Simulation summary

According to AM05, tetragonal NiAgIn4 in P4/mmm (pressure: 3 GPa) has an electronic density of states near the Fermi level (within about 0.2 eV) of 0.356 states/eV per atom.